compound	case	method	remark	minimum energy thermochemically required for the reaction at 0 K [eV]
gas-phase dissociative attachment (e + Bi(SH)3 → SH⁻ + Bi(SH)2)	-	CCSD(T)//ωB97X-D3(BJ)	not checked against measurements	0.02
gas-phase dissociative ionization e⁻ + SnCl3(OiPr) → SnCl2(OiPr) + Cl⁺ + 2 e⁻	-	ωB97M-V//ωB97X-D3(BJ)	not checked against measurements	16.60
gas-phase dissociative ionization e⁻ + InMe2(acac) → InMe2 + acac⁺ (rearranged) + 2 e⁻	acac: acetylacetonato	ωB97M-V//ωB97X-D3(BJ)	not checked against measurements	12.40
gas-phase ion-pair formation e⁻ + GeMe(OMe)3 → Ge(OMe)3⁺ + CH3⁻ + e⁻	-	B2GP-PLYP-D3(BJ)//ωB97X-D3(BJ)	not checked against measurements	10.43
gas-phase dissociative electron attachment e⁻ + isoprene → CH3C(CH2)CHCH + H⁻	parent molecule: 2-methyl-1,3-butadiene	r²SCAN-D4//ωB97X-D3(BJ)	not checked against measurements	3.82
gas-phase electron-impact dissociative ionization e + IrOBr2 → IrOBr⁺ + Br + 2e	-	B2GP-PLYP-D3(BJ)//ωB97X-D3(BJ)	not checked against measurements; spin-contaminated	12.51
Cl atom elimination from OsO2Cl upon gas-phase electron capture to leave the OsO2⁻ anion	-	ωB97M-V//ωB97X-D3(BJ)	not checked against measurements	1.11
the gas-phase dissociative ionization e⁻ + MoCp(OH) → Mo(OH)⁺ + Cp + 2 e⁻	-	CCSD(T)//ωB97X-D3(BJ)	not checked against measurements; some of this molecule's thresholds have a large triples correction	11.84
gas-phase dissociative ionization e⁻ + Ir(C5Me5)(CO)2 → Ir(CO)2⁺ + C5Me5 + 2 e⁻	-	B2GP-PLYP-D3(BJ)//ωB97X-D3(BJ)	not checked against measurements; a ground state's spin is unsure	13.10
dissociative (e,2e) ionization of gas-phase Fe(CO)(NO) to CO⁺ and neutral Fe(NO)	-	CCSD(T)//ωB97X-D3(BJ)	not checked against measurements; some of this molecule's thresholds have a large triples correction; a ground state's spin is unsure	15.55
gas-phase ion-pair formation e⁻ + TiCl(OMe) → Ti(OMe)⁺ + Cl⁻ + e⁻	-	ωB97M-V//ωB97X-D3(BJ)	not checked against measurements	7.73
gas-phase electron-impact dissociative ionization e + SiH(NH2) → Si(NH2)⁺ + H + 2e	-	B2GP-PLYP-D3(BJ)//ωB97X-D3(BJ)	not checked against measurements	9.90
gas-phase dissociative ionization e⁻ + HfCp2H2 → HfCp2H + H⁺ + 2 e⁻	-	ωB97M-V//ωB97X-D3(BJ)	not checked against measurements	16.61
dissociative (e,2e) ionization of gas-phase TaO(OH) to OH⁺ and neutral TaO	-	B2GP-PLYP-D3(BJ)//ωB97X-D3(BJ)	not checked against measurements	17.88
the gas-phase ion-pair formation e⁻ + TeMe(NHMe) → TeMe⁻ + NHMe⁺ (rearranged) + e⁻	-	CCSD(T)//ωB97X-D3(BJ)	not checked against measurements	6.26
gas-phase reaction e + RuH2(PF3)4 → RuH2(PF3)3⁺ + PF3⁻ + e (ion-pair formation, rearranged cation)	-	PBE0-D3(BJ)//ωB97X-D3(BJ)	not checked against measurements	10.19